Computed values

Task: estimate the r2SCAN result for hexagonal CaAuAs (P6_3/mmc).
Answer: vibrational free energy F_vib at T = 50 K 21 meV/atom, vibrational free energy F_vib at T = 100 K 15 meV/atom, vibrational free energy F_vib at T = 200 K -12 meV/atom, vibrational free energy F_vib at T = 298 K -51 meV/atom, vibrational free energy F_vib at T = 600 K -213 meV/atom and vibrational free energy F_vib at T = 1000 K -488 meV/atom

Q: What does HSE06 give for Cu2MgF8 (P21/c)?
A: The ε_∞ is 2.52, the index of refraction is 1.59, the birefringence is 0.283, the normal-incidence reflectivity from ε_∞ is 0.052 and the electronic polarisability is 10.5 Å³ per formula unit.